First-principles data

gaseous TiF2(OH), name: difluoro(hydroxo)titanium
functional: binary-encounter-Bethe (BEB) theory on G0W0 levels//ωB97X-D3(BJ)
remark: not checked against measurements
total ionisation cross section σ_ion for 70 eV electrons: 7.52 Å²
total ionisation cross section σ_ion for 100 eV electrons: 7.91 Å²
total ionisation cross section σ_ion for 200 eV electrons: 7.09 Å²
total ionisation cross section σ_ion for 500 eV electrons: 4.61 Å²
total ionisation cross section σ_ion for 1000 eV electrons: 2.91 Å²

bare α-Al2O3(0001), C atom (bonded to 3 H and C; one of 2 alike) of intact adsorbed HNEt2, coverage 0.73 per nm²
functional: PBEsol ΔSCF on r2SCAN+rVV10 geometries
remark: not checked against measurements
core-level C 1s binding-energy shift (relative to C bonded to 3 H and C in gaseous HNEt2): -0.37 eV